1. Mg3Cd2Zn3S8 in Pm, Sb substituting for Mg (site 3 of 3), 1 in 6: r²SCAN+D4 calculated widest band gap in the vicinity of the Fermi level 0.745 eV, calculated energy gap between occupied and unoccupied states 0.052 eV
2. Al$_4$AsSb$_3$ in P3m1, trigonal: r²SCAN volume 27.8 Å³/atom
3. YRuCo2Ga4 in R-3m, (10-10) surface, 3.5 Å film: LDA electron work function 4.09 eV
4. Cs2SnBrI3 in Immm, neutral Sn vacancy, 35-atom cell: GGA-PBEsol (remark: doubtful) total magnetic moment per cell 0.348 Bohr magnetons, highest spin magnetic moment among all atomic sites 0.039 Bohr magnetons
5. CdGa2SnO6 in C2/c: r²SCAN-L effective mass of electrons 0.27 m0
6. Ca$_2$HfO$_4$(100) in Pbam, orthorhombic, 11.4 Å thick layer: HSE VBM depth below vacuum 6.58 eV
7. BaMgAg(001) in Pnma, orthorhombic, 4.5 Å thick layer: HSE12s D(E) averaged from about 0.2 eV below to about 0.2 eV above E$_F$ 0.797 states/eV per atom
8. Al$_4$NP$_3$ in Amm2, orthorhombic, Al-site Pb (next to 4 P), 1/24 substitution: r²SCAN (remark: doubtful) ΔE$_{sub}$ 2.98 eV
9. Cu$_2$MnSiSe$_4$ in I-42m, tetragonal, Si-site Sb, 1/4 substitution: SOGGA calculated energy gap between occupied and unoccupied states 0.000 eV
10. Pd$_3$Sb$_2$ in Ibam, orthorhombic, neutral vacant Sb site, 30-atom supercell: r²SCAN D(E) averaged from about 0.4 eV below to about 0.4 eV above E$_F$ 0.408 states/eV per atom
11. Ga$_6$P$_5$Sb in Cm, monoclinic: MACE-MPA-0+D3(BJ) (machine-learned potential) Debye temperature (elastic) 313.0 K
12. Mg$_3$HfTi$_2$N$_6$ in C2/m, monoclinic: HSE ΔE$_f$ -1.46 eV/atom